First-principles data

Compound, Symmetry, System, Theory, Volume [Å³ per atom]
Nb-Au-In compound NbAuIn, P63/mmc, -, r2SCAN, 18.8
CsRb3P2Br10, Pmm2, -, MACE-MPA-0 (machine-learned potential), 39.7
chromium nitride (Cr3N2), R-3c, -, r2SCAN, 8.9
Cu6GaSb, Pmm2, at 15 GPa, LDA, 11.8
In4P2AsSb, P3m1, -, PBEsol+D3, 28.3
molybdenum cobalt gallium carbide (MoCoGaC), P-6m2, -, HISS, 11.4
strontium thallium arsenide (SrTl2As2), R-3m, -, LDA, 28.8
Cu3Au-type NiPt3, -, -, PBEsol, 14.0